Ag2ZnBr4 (Fd-3m), ion: Ag, by: vacancy, directions: 3 | PBEsol (on a learned potential's structures, which DFT didn't relax again where its forces were small, with any size correction from that potential's own relaxations) | 3D Ag vacancy migration barrier: 0.05 eV
Ag2MgBr4 (Fd-3m), ion: Ag, by: vacancy, directions: 3 | r²SCAN+rVV10 (on a learned potential's structures, which DFT didn't relax again where its forces were small, with any size correction from that potential's own relaxations) | 3D Ag vacancy migration barrier: 0.15 eV